First-principles data

r2SCAN+U predicts that AcNbVO6 (C2) has a V–O nearest-neighbor distance of 1.87 Å, a Nb–O nearest-neighbor distance of 1.96 Å and an Ac–O nearest-neighbor distance of 2.51 Å. r2SCAN gives NbV₅Cr₆ (Immm) a V–Cr nearest-neighbor distance of 2.52 Å and a Nb–Cr nearest-neighbor distance of 2.61 Å. r2SCAN gives Sr₈Mn₃N₉ (P2₁/c) a Mn–N nearest-neighbor distance of 1.68 Å and a Sr–N nearest-neighbor distance of 2.55 Å. r2SCAN gives Co₃Ni₂ (R3̄m) a shortest Co–Co bond length of 2.47 Å and a shortest Ni–Ni bond length of 2.47 Å. r2SCAN gives Ce₄O₄S₃ (Pbam) a Ce–O nearest-neighbor distance of 2.19 Å and a Ce–S nearest-neighbor distance of 2.84 Å. r2SCAN+rVV10 gives C₇H₆N₂ (P2₁) a H–N nearest-neighbor distance of 1.03 Å, a C–H nearest-neighbor distance of 1.08 Å, a C–N nearest-neighbor distance of 1.33 Å and a shortest C–C bond length of 1.38 Å. r2SCAN+rVV10 predicts that Y8Ge3PTe4 (R-3m) has an Y–Ge nearest-neighbor distance of 2.87 Å, an Y–P nearest-neighbor distance of 2.87 Å and an Y–Te nearest-neighbor distance of 3.13 Å. r2SCAN+rVV10 gives KPuBr₆ (R3̄) a Pu–Br nearest-neighbor distance of 2.68 Å and a K–Br nearest-neighbor distance of 3.28 Å. r2SCAN predicts that YZr₂F₁₁ (Ibam) has a Zr–F nearest-neighbor distance of 2.04 Å and an Y–F nearest-neighbor distance of 2.27 Å. r2SCAN gives Ta₃VMo₂ (P4/mmm) a Ta–Mo nearest-neighbor distance of 2.76 Å and a Ta–V nearest-neighbor distance of 2.79 Å. r2SCAN predicts that Nb₄Mo₃Rh (Pmmm) has a Nb–Mo nearest-neighbor distance of 2.73 Å and a Nb–Rh nearest-neighbor distance of 2.78 Å. r2SCAN gives Sc₂PtGa₂ (P4/mbm) a shortest Ga–Ga bond length of 2.49 Å, a Pt–Ga nearest-neighbor distance of 2.59 Å and a Sc–Ga nearest-neighbor distance of 2.73 Å.